{"formula": "HfO2", "sg": "Pca21, orthorhombic", "case": "(Ta(Hf) + Sc(Hf)) complex, lowest-energy structure taken separately for each charge", "xc": "r2SCAN", "remark": "the supercell may bias an open shell's anisotropy; not checked against measurements", "dE_f/dε_∥ ((001) biaxial strain, tension positive, charge state -1, EF = E_VBM) [meV/%]": 23, "strain derivative of the defect formation energy under uniaxial tension along [100], charge state -1, Fermi level at the VBM [meV/%]": 39}
{"formula": "cubic Y2O3", "case": "(Si(Y) + Hf(Y)) complex, lowest-energy structure taken separately for each charge", "xc": "r2SCAN", "remark": "the supercell may bias an open shell's anisotropy; not checked against measurements", "min. slope of formation energy vs. (001) biaxial tensile strain across orientational variants of the defect, q = -1, EF = VBM [meV/%]": -64, "max. slope of formation energy vs. (001) biaxial tensile strain across orientational variants of the defect, q = -1, EF = VBM [meV/%]": 95, "lowest slope of formation energy vs. tensile strain among defect orientations, uniaxial stress along [110], charge -1, Fermi level at the valence band maximum [meV/%]": -45, "upper limit over orientations of the formation energy vs. tensile strain slope, uniaxial stress along [110], charge -1, Fermi energy at the valence band edge [meV/%]": 103}
{"formula": "monoclinic Ga2O3", "case": "(Zn(Ga) + Ti(Ga)) complex, lowest-energy structure taken separately for each charge", "xc": "HSE06", "remark": "the supercell may bias an open shell's anisotropy; not checked against measurements", "dE_f/dε_∥ ((001) biaxial strain, tension positive, charge state +1, EF = E_VBM) [meV/%]": -119, "strain derivative of the defect formation energy under uniaxial tension along [100], charge state +1, Fermi level at the VBM [meV/%]": -54}
{"formula": "rutile GeO2", "sg": "P42/mnm", "case": "Nb on Ge's site, in its lowest form at each charge", "xc": "DD-r2SCAN", "remark": "the supercell may bias an open shell's anisotropy; not checked against measurements", "slope of the defect formation energy versus biaxial strain in the (001) plane (tensile positive) for charge state 0 [meV/%]": -106, "formation energy change per unit tensile strain under [100] uniaxial stress, defect charge 0 [meV/%]": -28}
{"formula": "HfZrO4", "sg": "Pc, monoclinic", "case": "(W(Hf) + La(Zr)) complex, ordered alloy, ground-state structure in each charge state", "xc": "r2SCAN", "remark": "the supercell may bias an open shell's anisotropy; not checked against measurements", "slope of the defect formation energy versus biaxial strain in the (001) plane (tensile positive) for charge state 0 [meV/%]": -173, "formation energy change per unit tensile strain under [100] uniaxial stress, defect charge 0 [meV/%]": -39}
{"formula": "α-quartz SiO2", "sg": "P3221, trigonal", "case": "(F(i) + Al(Si)) complex, lowest-energy structure taken separately for each charge", "xc": "HSEsol", "remark": "the supercell may bias an open shell's anisotropy; not checked against measurements", "dE_f/dε_∥ ((001) biaxial strain, tension positive, charge state -1, EF = E_VBM) [meV/%]": -152, "lowest slope of formation energy vs. tensile strain among defect orientations, uniaxial stress along [100], charge -1, Fermi level at the valence band maximum [meV/%]": -75, "upper limit over orientations of the formation energy vs. tensile strain slope, uniaxial stress along [100], charge -1, Fermi energy at the valence band edge [meV/%]": -57}
{"formula": "fluorite CaF2", "case": "(Y(Ca) + O(F)) complex, lowest-energy structure taken separately for each charge", "xc": "DD-r2SCAN", "remark": "the supercell may bias an open shell's anisotropy; not checked against measurements", "min. slope of formation energy vs. (001) biaxial tensile strain across orientational variants of the defect, q = +1, EF = VBM [meV/%]": -55, "max. slope of formation energy vs. (001) biaxial tensile strain across orientational variants of the defect, q = +1, EF = VBM [meV/%]": -4, "lowest slope of formation energy vs. tensile strain among defect orientations, uniaxial stress along [110], charge +1, Fermi level at the valence band maximum [meV/%]": -20, "upper limit over orientations of the formation energy vs. tensile strain slope, uniaxial stress along [110], charge +1, Fermi energy at the valence band edge [meV/%]": -1}
{"formula": "alpha-Al2O3", "sg": "R-3c, rhombohedral", "case": "(v(O) + Ca(Al)) complex, lowest-energy structure taken separately for each charge", "xc": "DD-r2SCAN", "remark": "the supercell may bias an open shell's anisotropy; not checked against measurements", "slope of the defect formation energy versus biaxial strain in the (001) plane (tensile positive) for charge state 0 [meV/%]": -297, "lowest slope of formation energy vs. tensile strain among defect orientations, uniaxial stress along [100], charge 0 [meV/%]": -125, "dE_f/dε for uniaxial stress ∥ [100] (ε > 0 in tension, q = 0, max. over orientations) [meV/%]": -77}
{"formula": "rutile SnO2", "sg": "P42/mnm, tetragonal", "case": "Ir(Sn), lowest-energy structure taken separately for each charge", "xc": "r2SCAN", "remark": "the supercell may bias an open shell's anisotropy; not checked against measurements", "dE_f/dε_∥ ((001) biaxial strain, tension positive, charge state +1, EF = E_VBM) [meV/%]": 106, "strain derivative of the defect formation energy under uniaxial tension along [100], charge state +1, Fermi level at the VBM [meV/%]": 21}
{"formula": "zinc-blende InP", "sg": "F-43m", "case": "N on P's site next to a vacancy of P, in its lowest form at each charge", "xc": "HSE06", "min. slope of formation energy vs. (001) biaxial tensile strain across orientational variants of the defect, q = +3, EF = VBM [meV/%]": -49, "max. slope of formation energy vs. (001) biaxial tensile strain across orientational variants of the defect, q = +3, EF = VBM [meV/%]": 4, "lowest slope of formation energy vs. tensile strain among defect orientations, uniaxial stress along [110], charge +3, Fermi level at the valence band maximum [meV/%]": -44, "upper limit over orientations of the formation energy vs. tensile strain slope, uniaxial stress along [110], charge +3, Fermi energy at the valence band edge [meV/%]": 3}
{"formula": "MgO", "case": "(v(Mg) + Al(Mg)) complex, lowest-energy structure taken separately for each charge", "xc": "DD-r2SCAN", "remark": "the supercell may bias an open shell's anisotropy; not checked against measurements", "lowest (most negative or least positive) strain derivative of the formation energy among defect orientations, (001) biaxial tension, q = 0 [meV/%]": 28, "largest (most positive or least negative) strain derivative of the formation energy among defect orientations, (001) biaxial tension, q = 0 [meV/%]": 42, "lowest slope of formation energy vs. tensile strain among defect orientations, uniaxial stress along [110], charge 0 [meV/%]": -1, "dE_f/dε for uniaxial stress ∥ [110] (ε > 0 in tension, q = 0, max. over orientations) [meV/%]": 27}
{"formula": "baddeleyite (ZrO2)", "case": "(Nb(Zr) + Cl(O)) complex, lowest-energy structure taken separately for each charge", "xc": "DD-r2SCAN", "remark": "the supercell may bias an open shell's anisotropy; not checked against measurements", "dE_f/dε_∥ ((001) biaxial strain, tension positive, charge state +1, EF = E_VBM) [meV/%]": -186, "strain derivative of the defect formation energy under uniaxial tension along [100], charge state +1, Fermi level at the VBM [meV/%]": 45}